{"compound": "OH-terminated α-cristobalite SiO₂(101) with 4.9 OH nm⁻² as single silanols", "system": "reaction O-BMe2* + NH3 → O-BMe(NH2)* + CH4 (co-reactant's ligand exchange; following O-H* + BMe3 → O-BMe2* + CH4; the grafted B is bonded to one O of the surface), computational cell spanning 1.63 nm^2", "method": "HSE06-D3(BJ)//r2SCAN+rVV10 with a CCSD(T) cluster correction", "remark": "not checked against measurements", "energy change on reactant adsorption (adsorbed minus separated) [eV]": -1.01, "net energy change from isolated reactants to isolated products [eV]": -1.26, "reaction energy from isolated reactants to adsorbed products (before desorption) [eV]": -1.45, "desorption energy of the gaseous byproduct [eV]": 0.19}
{"compound": "Si(111) with a single hydrogen atom chemisorbed on each first-layer silicon atom", "system": "etch step (*Si)3SiI + I2(g) → (*Si)2SiI2 + *SiI (I2 breaking the Si-Si back bond), lateral cell size: 1.15 nm²", "method": "RPBE//r2SCAN+rVV10", "remark": "not checked against measurements", "energy change on adsorption of the intact reactant (negative if bound) [eV]": 0.00}